AuCo2Zn3 in Cmmm, #65 was studied in r²SCAN, where its mean atomic volume equals 13.4 Å³/atom.
Within r²SCAN, AlGa5Ti6 in C2/m, #12 is found to have an Al 3p electron count per atom (filled states) of 2.3 and an occupied Al 3p band center relative to the Fermi level of -3.23 eV.